Calculated properties

Task: estimate the r2SCAN + Boltzmann transport with a constant mean free path result for La2B3Br [P-6m2] (r2SCAN structure) (remark: not checked against measurements).
Answer: transverse orbital magnetoresistance ratio averaged over three axes for field times mean free path of 100 T nm 4.5 %, transverse orbital magnetoresistance ratio averaged over three axes for field times mean free path of 1000 T nm 100 %, ordinary (orbital) longitudinal magnetoresistance averaged over three axes at a field–mean-free-path product of 100 T nm 2.0 % and ordinary (orbital) longitudinal magnetoresistance averaged over three axes at a field–mean-free-path product of 1000 T nm 30 %

Q: What does r2SCAN + SOC + Boltzmann transport with a constant mean free path give for half-Heusler CaAuBi (r²SCAN geometry) (remark: not checked against measurements; without dispersion, so weakly bound layers or chains may lie too far apart)?
A: The transverse orbital magnetoresistance ratio averaged over three axes for field times mean free path of 100 T nm is 3.1 %, the transverse orbital magnetoresistance ratio averaged over three axes for field times mean free path of 1000 T nm is 140 %, the ordinary (orbital) longitudinal magnetoresistance averaged over three axes at a field–mean-free-path product of 100 T nm is 2.8 % and the ordinary (orbital) longitudinal magnetoresistance averaged over three axes at a field–mean-free-path product of 1000 T nm is 80 %.

Q: What does LAK + Boltzmann transport with a constant mean free path give for monoclinic CoSb2 (crystal structure from r2SCAN, cell edges b, a, c in order of increasing length) (remark: not checked against measurements; its Fermi surface is small, so slight doping could change this greatly)?
A: The transverse orbital magnetoresistance ratio averaged over three axes for field times mean free path of 100 T nm is 2.9 %, the transverse orbital magnetoresistance ratio averaged over three axes for field times mean free path of 1000 T nm is 140 %, the ordinary (orbital) longitudinal magnetoresistance averaged over three axes at a field–mean-free-path product of 100 T nm is 0.89 % and the ordinary (orbital) longitudinal magnetoresistance averaged over three axes at a field–mean-free-path product of 1000 T nm is 18 %.

Q: What does PBEsol + Boltzmann transport with a constant mean free path give for LaNi4B [P6/mmm, No. 191] (r²SCAN geometry) (remark: not checked against measurements)?
A: The transverse orbital magnetoresistance ratio averaged over three axes for field times mean free path of 100 T nm is 2.3 %, the transverse orbital magnetoresistance ratio averaged over three axes for field times mean free path of 1000 T nm is 54 %, the ordinary (orbital) longitudinal magnetoresistance averaged over three axes at a field–mean-free-path product of 100 T nm is 1.3 % and the ordinary (orbital) longitudinal magnetoresistance averaged over three axes at a field–mean-free-path product of 1000 T nm is 31 %.

Q: What does HSE06 + Boltzmann transport with a constant mean free path give for YRu4Sn6 [I-42m, No. 121] (r²SCAN geometry) (remark: not checked against measurements)?
A: The transverse orbital magnetoresistance ratio averaged over three axes for field times mean free path of 100 T nm is 0.96 %, the transverse orbital magnetoresistance ratio averaged over three axes for field times mean free path of 1000 T nm is 35 %, the ordinary (orbital) longitudinal magnetoresistance averaged over three axes at a field–mean-free-path product of 100 T nm is 0.43 % and the ordinary (orbital) longitudinal magnetoresistance averaged over three axes at a field–mean-free-path product of 1000 T nm is 17 %.

Q: What does LAK + Boltzmann transport with a constant mean free path give for Sc2Os5B4 [Pbam, No. 55] (crystal structure from r2SCAN, cell edges c, a, b in order of increasing length) (remark: not checked against measurements)?
A: The transverse orbital magnetoresistance ratio averaged over three axes for field times mean free path of 100 T nm is 1.1 %, the transverse orbital magnetoresistance ratio averaged over three axes for field times mean free path of 1000 T nm is 53 %, the ordinary (orbital) longitudinal magnetoresistance averaged over three axes at a field–mean-free-path product of 100 T nm is 0.32 % and the ordinary (orbital) longitudinal magnetoresistance averaged over three axes at a field–mean-free-path product of 1000 T nm is 11 %.

Q: What does r2SCAN + Boltzmann transport with a constant mean free path give for Nb5N6 [P63/mcm, No. 193] (r²SCAN geometry) (remark: not checked against measurements)?
A: The transverse orbital magnetoresistance ratio averaged over three axes for field times mean free path of 100 T nm is 2.3 %, the transverse orbital magnetoresistance ratio averaged over three axes for field times mean free path of 1000 T nm is 43 %, the ordinary (orbital) longitudinal magnetoresistance averaged over three axes at a field–mean-free-path product of 100 T nm is 0.93 % and the ordinary (orbital) longitudinal magnetoresistance averaged over three axes at a field–mean-free-path product of 1000 T nm is 16 %.

Q: What does PBEsol + Boltzmann transport with a constant mean free path give for LaTiGe3 [P63/mmc, No. 194] (r²SCAN geometry) (remark: not checked against measurements)?
A: The transverse orbital magnetoresistance ratio averaged over three axes for field times mean free path of 100 T nm is 1.9 %, the transverse orbital magnetoresistance ratio averaged over three axes for field times mean free path of 1000 T nm is 34 %, the ordinary (orbital) longitudinal magnetoresistance averaged over three axes at a field–mean-free-path product of 100 T nm is 0.77 % and the ordinary (orbital) longitudinal magnetoresistance averaged over three axes at a field–mean-free-path product of 1000 T nm is 13 %.

Task: estimate the r2SCAN + Boltzmann transport with a constant mean free path result for LuPtIn [P-62m, No. 189] (r²SCAN geometry) (remark: not checked against measurements).
Answer: transverse orbital magnetoresistance ratio averaged over three axes for field times mean free path of 100 T nm 3.1 %, transverse orbital magnetoresistance ratio averaged over three axes for field times mean free path of 1000 T nm 52 %, ordinary (orbital) longitudinal magnetoresistance averaged over three axes at a field–mean-free-path product of 100 T nm 1.1 % and ordinary (orbital) longitudinal magnetoresistance averaged over three axes at a field–mean-free-path product of 1000 T nm 17 %

Task: estimate the r2SCAN + Boltzmann transport with a constant mean free path result for Mo3Se4 [R-3, No. 148] (r²SCAN geometry) (remark: not checked against measurements).
Answer: transverse orbital magnetoresistance ratio averaged over three axes for field times mean free path of 100 T nm 4.7 %, transverse orbital magnetoresistance ratio averaged over three axes for field times mean free path of 1000 T nm 120 %, ordinary (orbital) longitudinal magnetoresistance averaged over three axes at a field–mean-free-path product of 100 T nm 3.1 % and ordinary (orbital) longitudinal magnetoresistance averaged over three axes at a field–mean-free-path product of 1000 T nm 53 %

Task: estimate the LAK + Boltzmann transport with a constant mean free path result for LaGa2 [P6/mmm, No. 191] (r²SCAN geometry) (remark: not checked against measurements; the lattice has imaginary phonons at 295 K in one or more functionals).
Answer: transverse orbital magnetoresistance ratio averaged over three axes for field times mean free path of 100 T nm 0.67 %, transverse orbital magnetoresistance ratio averaged over three axes for field times mean free path of 1000 T nm 25 %, ordinary (orbital) longitudinal magnetoresistance averaged over three axes at a field–mean-free-path product of 100 T nm 0.24 % and ordinary (orbital) longitudinal magnetoresistance averaged over three axes at a field–mean-free-path product of 1000 T nm 12 %

Task: estimate the PBEsol + Boltzmann transport with a constant mean free path result for AlTi4N3 [P63/mmc, No. 194] (r²SCAN geometry) (remark: not checked against measurements).
Answer: transverse orbital magnetoresistance ratio averaged over three axes for field times mean free path of 100 T nm 5.1 %, transverse orbital magnetoresistance ratio averaged over three axes for field times mean free path of 1000 T nm 130 %, ordinary (orbital) longitudinal magnetoresistance averaged over three axes at a field–mean-free-path product of 100 T nm 1.3 % and ordinary (orbital) longitudinal magnetoresistance averaged over three axes at a field–mean-free-path product of 1000 T nm 20 %

Q: What does LAK + Boltzmann transport with a constant mean free path give for BaZn2 [C2/c, No. 15] (r2SCAN-optimized geometry, lattice parameters a > b > c) (remark: not checked against measurements; in the main functional it relaxed into a higher symmetry)?
A: The transverse orbital magnetoresistance ratio averaged over three axes for field times mean free path of 100 T nm is 3.7 %, the transverse orbital magnetoresistance ratio averaged over three axes for field times mean free path of 1000 T nm is 84 %, the ordinary (orbital) longitudinal magnetoresistance averaged over three axes at a field–mean-free-path product of 100 T nm is 1.9 % and the ordinary (orbital) longitudinal magnetoresistance averaged over three axes at a field–mean-free-path product of 1000 T nm is 25 %.

Q: What does r2SCAN + Boltzmann transport with a constant mean free path give for LuPtGa [Pnma] (r2SCAN structure, axes b < a < c) (remark: not checked against measurements)?
A: The transverse orbital magnetoresistance ratio averaged over three axes for field times mean free path of 100 T nm is 2.4 %, the transverse orbital magnetoresistance ratio averaged over three axes for field times mean free path of 1000 T nm is 50 %, the ordinary (orbital) longitudinal magnetoresistance averaged over three axes at a field–mean-free-path product of 100 T nm is 1.1 % and the ordinary (orbital) longitudinal magnetoresistance averaged over three axes at a field–mean-free-path product of 1000 T nm is 18 %.

Task: estimate the HSE06 + Boltzmann transport with a constant mean free path result for LuAuAl [P-62m] (r2SCAN structure) (remark: not checked against measurements).
Answer: transverse orbital magnetoresistance ratio averaged over three axes for field times mean free path of 100 T nm 1.9 %, transverse orbital magnetoresistance ratio averaged over three axes for field times mean free path of 1000 T nm 39 %, ordinary (orbital) longitudinal magnetoresistance averaged over three axes at a field–mean-free-path product of 100 T nm 0.74 % and ordinary (orbital) longitudinal magnetoresistance averaged over three axes at a field–mean-free-path product of 1000 T nm 12 %

Q: What does r2SCAN + SOC + Boltzmann transport with a constant mean free path give for pyrite-type PtBi2 (r²SCAN geometry) (remark: not checked against measurements; without dispersion, so weakly bound layers or chains may lie too far apart)?
A: The transverse orbital magnetoresistance ratio averaged over three axes for field times mean free path of 100 T nm is 4.0 %, the transverse orbital magnetoresistance ratio averaged over three axes for field times mean free path of 1000 T nm is 180 %, the ordinary (orbital) longitudinal magnetoresistance averaged over three axes at a field–mean-free-path product of 100 T nm is 1.2 % and the ordinary (orbital) longitudinal magnetoresistance averaged over three axes at a field–mean-free-path product of 1000 T nm is 15 %.

Task: estimate the PBEsol + Boltzmann transport with a constant mean free path result for Ru3Al2B2 [Cmmm, No. 65] (crystal structure from r2SCAN, cell edges c, a, b in order of increasing length) (remark: not checked against measurements).
Answer: transverse orbital magnetoresistance ratio averaged over three axes for field times mean free path of 100 T nm 0.88 %, transverse orbital magnetoresistance ratio averaged over three axes for field times mean free path of 1000 T nm 34 %, ordinary (orbital) longitudinal magnetoresistance averaged over three axes at a field–mean-free-path product of 100 T nm 0.28 % and ordinary (orbital) longitudinal magnetoresistance averaged over three axes at a field–mean-free-path product of 1000 T nm 7.7 %

Q: What does HSE06 + Boltzmann transport with a constant mean free path give for TiP-type HfAs [P63/mmc, No. 194] (r²SCAN geometry) (remark: not checked against measurements)?
A: The transverse orbital magnetoresistance ratio averaged over three axes for field times mean free path of 100 T nm is 4.9 %, the transverse orbital magnetoresistance ratio averaged over three axes for field times mean free path of 1000 T nm is 130 %, the ordinary (orbital) longitudinal magnetoresistance averaged over three axes at a field–mean-free-path product of 100 T nm is 2.8 % and the ordinary (orbital) longitudinal magnetoresistance averaged over three axes at a field–mean-free-path product of 1000 T nm is 41 %.

Q: What does r2SCAN + SOC + Boltzmann transport with a constant mean free path give for HfB12 [Fm-3m] (r2SCAN structure) (remark: not checked against measurements)?
A: The transverse orbital magnetoresistance ratio averaged over three axes for field times mean free path of 100 T nm is 0.25 %, the transverse orbital magnetoresistance ratio averaged over three axes for field times mean free path of 1000 T nm is 12 %, the ordinary (orbital) longitudinal magnetoresistance averaged over three axes at a field–mean-free-path product of 100 T nm is 0.12 % and the ordinary (orbital) longitudinal magnetoresistance averaged over three axes at a field–mean-free-path product of 1000 T nm is 5.2 %.

Task: estimate the LAK + Boltzmann transport with a constant mean free path result for CaGa2 [P63/mmc, No. 194] (r²SCAN geometry) (remark: not checked against measurements).
Answer: transverse orbital magnetoresistance ratio averaged over three axes for field times mean free path of 100 T nm 1.9 %, transverse orbital magnetoresistance ratio averaged over three axes for field times mean free path of 1000 T nm 100 %, ordinary (orbital) longitudinal magnetoresistance averaged over three axes at a field–mean-free-path product of 100 T nm 0.23 % and ordinary (orbital) longitudinal magnetoresistance averaged over three axes at a field–mean-free-path product of 1000 T nm 5.2 %

Q: What does LAK + Boltzmann transport with a constant mean free path give for parkerite-type Rh3Bi2S2 (r2SCAN-optimized geometry, lattice parameters a > b > c) (remark: not checked against measurements)?
A: The transverse orbital magnetoresistance ratio averaged over three axes for field times mean free path of 100 T nm is 1.3 %, the transverse orbital magnetoresistance ratio averaged over three axes for field times mean free path of 1000 T nm is 44 %, the ordinary (orbital) longitudinal magnetoresistance averaged over three axes at a field–mean-free-path product of 100 T nm is 0.48 % and the ordinary (orbital) longitudinal magnetoresistance averaged over three axes at a field–mean-free-path product of 1000 T nm is 12 %.

Q: What does r2SCAN + SOC + Boltzmann transport with a constant mean free path give for CaNiGe2 [Cmcm, No. 63] (crystal structure from r2SCAN, cell edges c, a, b in order of increasing length) (remark: not checked against measurements)?
A: The transverse orbital magnetoresistance ratio averaged over three axes for field times mean free path of 100 T nm is 2.0 %, the transverse orbital magnetoresistance ratio averaged over three axes for field times mean free path of 1000 T nm is 44 %, the ordinary (orbital) longitudinal magnetoresistance averaged over three axes at a field–mean-free-path product of 100 T nm is 0.88 % and the ordinary (orbital) longitudinal magnetoresistance averaged over three axes at a field–mean-free-path product of 1000 T nm is 14 %.

Task: estimate the r2SCAN + SOC + Boltzmann transport with a constant mean free path result for MoNiP8 [P-31c, No. 163] (r²SCAN geometry) (remark: not checked against measurements).
Answer: transverse orbital magnetoresistance ratio averaged over three axes for field times mean free path of 100 T nm 5.4 %, transverse orbital magnetoresistance ratio averaged over three axes for field times mean free path of 1000 T nm 140 %, ordinary (orbital) longitudinal magnetoresistance averaged over three axes at a field–mean-free-path product of 100 T nm 2.8 % and ordinary (orbital) longitudinal magnetoresistance averaged over three axes at a field–mean-free-path product of 1000 T nm 43 %

Q: What does HSE06 + Boltzmann transport with a constant mean free path give for Hf5Sn4 [P63/mcm, No. 193] (r²SCAN geometry) (remark: not checked against measurements)?
A: The transverse orbital magnetoresistance ratio averaged over three axes for field times mean free path of 100 T nm is 4.6 %, the transverse orbital magnetoresistance ratio averaged over three axes for field times mean free path of 1000 T nm is 90 %, the ordinary (orbital) longitudinal magnetoresistance averaged over three axes at a field–mean-free-path product of 100 T nm is 2.1 % and the ordinary (orbital) longitudinal magnetoresistance averaged over three axes at a field–mean-free-path product of 1000 T nm is 26 %.

Q: What does r2SCAN + SOC + Boltzmann transport with a constant mean free path give for Zr3NiO [Cmcm] (r2SCAN structure, axes a < c < b) (remark: not checked against measurements)?
A: The transverse orbital magnetoresistance ratio averaged over three axes for field times mean free path of 100 T nm is 1.6 %, the transverse orbital magnetoresistance ratio averaged over three axes for field times mean free path of 1000 T nm is 37 %, the ordinary (orbital) longitudinal magnetoresistance averaged over three axes at a field–mean-free-path product of 100 T nm is 0.43 % and the ordinary (orbital) longitudinal magnetoresistance averaged over three axes at a field–mean-free-path product of 1000 T nm is 7.1 %.

Q: What does LAK + Boltzmann transport with a constant mean free path give for YIr3B2 [P6/mmm] (r2SCAN structure) (remark: not checked against measurements)?
A: The transverse orbital magnetoresistance ratio averaged over three axes for field times mean free path of 100 T nm is 1.6 %, the transverse orbital magnetoresistance ratio averaged over three axes for field times mean free path of 1000 T nm is 46 %, the ordinary (orbital) longitudinal magnetoresistance averaged over three axes at a field–mean-free-path product of 100 T nm is 0.68 % and the ordinary (orbital) longitudinal magnetoresistance averaged over three axes at a field–mean-free-path product of 1000 T nm is 12 %.

Task: estimate the r2SCAN + SOC + Boltzmann transport with a constant mean free path result for Pt3Ga [P4/mbm, No. 127] (r²SCAN geometry) (remark: not checked against measurements).
Answer: transverse orbital magnetoresistance ratio averaged over three axes for field times mean free path of 100 T nm 1.9 %, transverse orbital magnetoresistance ratio averaged over three axes for field times mean free path of 1000 T nm 52 %, ordinary (orbital) longitudinal magnetoresistance averaged over three axes at a field–mean-free-path product of 100 T nm 0.79 % and ordinary (orbital) longitudinal magnetoresistance averaged over three axes at a field–mean-free-path product of 1000 T nm 18 %

Q: What does HSE06 + Boltzmann transport with a constant mean free path give for Heusler ScPd2In (r²SCAN geometry) (remark: not checked against measurements; the lattice has imaginary phonons at 295 K in one or more functionals)?
A: The transverse orbital magnetoresistance ratio averaged over three axes for field times mean free path of 100 T nm is 0.90 %, the transverse orbital magnetoresistance ratio averaged over three axes for field times mean free path of 1000 T nm is 27 %, the ordinary (orbital) longitudinal magnetoresistance averaged over three axes at a field–mean-free-path product of 100 T nm is 0.30 % and the ordinary (orbital) longitudinal magnetoresistance averaged over three axes at a field–mean-free-path product of 1000 T nm is 8.6 %.

Q: What does LAK + Boltzmann transport with a constant mean free path give for La3Sn4 [Cmcm, No. 63] (r2SCAN-relaxed structure, a < b < c) (remark: not checked against measurements)?
A: The transverse orbital magnetoresistance ratio averaged over three axes for field times mean free path of 100 T nm is 2.1 %, the transverse orbital magnetoresistance ratio averaged over three axes for field times mean free path of 1000 T nm is 46 %, the ordinary (orbital) longitudinal magnetoresistance averaged over three axes at a field–mean-free-path product of 100 T nm is 0.78 % and the ordinary (orbital) longitudinal magnetoresistance averaged over three axes at a field–mean-free-path product of 1000 T nm is 9.1 %.

Task: estimate the HSE06 + Boltzmann transport with a constant mean free path result for Ca2Au2Pb [P4/mbm] (r2SCAN structure) (remark: not checked against measurements).
Answer: transverse orbital magnetoresistance ratio averaged over three axes for field times mean free path of 100 T nm 2.7 %, transverse orbital magnetoresistance ratio averaged over three axes for field times mean free path of 1000 T nm 39 %, ordinary (orbital) longitudinal magnetoresistance averaged over three axes at a field–mean-free-path product of 100 T nm 0.83 % and ordinary (orbital) longitudinal magnetoresistance averaged over three axes at a field–mean-free-path product of 1000 T nm 9.0 %

Task: estimate the PBEsol + Boltzmann transport with a constant mean free path result for CsCl-type ScIr (r²SCAN geometry) (remark: not checked against measurements).
Answer: transverse orbital magnetoresistance ratio averaged over three axes for field times mean free path of 100 T nm 4.8 %, transverse orbital magnetoresistance ratio averaged over three axes for field times mean free path of 1000 T nm 100 %, ordinary (orbital) longitudinal magnetoresistance averaged over three axes at a field–mean-free-path product of 100 T nm 0.38 % and ordinary (orbital) longitudinal magnetoresistance averaged over three axes at a field–mean-free-path product of 1000 T nm 2.5 %

Task: estimate the HSE06 + Boltzmann transport with a constant mean free path result for cubic Laves phase Al2La (r²SCAN geometry) (remark: not checked against measurements).
Answer: transverse orbital magnetoresistance ratio averaged over three axes for field times mean free path of 100 T nm 1.8 %, transverse orbital magnetoresistance ratio averaged over three axes for field times mean free path of 1000 T nm 43 %, ordinary (orbital) longitudinal magnetoresistance averaged over three axes at a field–mean-free-path product of 100 T nm 0.65 % and ordinary (orbital) longitudinal magnetoresistance averaged over three axes at a field–mean-free-path product of 1000 T nm 13 %